PtPdSi2 (010) (Pmc21) (18.2 Å film) was studied in PET-OMat-S (machine-learned potential), where its surface formation energy equals 1.76 J/m2. Within BLYP, the (110) surface of V2MnFe (P4/mmm) (4.0 Å film) (remark: doubtful: it includes the strain energy of another functional's geometry) is found to have a surface formation energy of 2.15 J/m2.